DFT results

## bixbyite In2O3 in Ia-3, S on O's site, charge +3, spin 1/2, about C1 symmetry, nucleus: In with 4 O at 2.04 to 2.11 Å and 1 S at 2.51 Å, 2.51 Å from the atom with the most spin
DD-PBE0 on HSE06 geometries results
remark: this charge is never the stable one
quadrupolar coupling constant C$_{Q}$ of ¹¹⁵In: 498 MHz
net spin within the atom's Voronoi cell: 0.022 electrons

## InGaZnO4 in P2/m, Ga on Zn's site next to interstitial O, Ga and Zn ordered in rows, charge 0, spin 1/2, about C1 symmetry, nucleus: In with 6 O at 2.15 to 2.23 Å, 3.49 Å from the atom with the most spin
PBEsol on HSE06 geometries results
remark: this charge is never the stable one
quadrupolar coupling constant C$_{Q}$ of ¹¹⁵In: 142 MHz
net spin within the atom's Voronoi cell: 0.000 electrons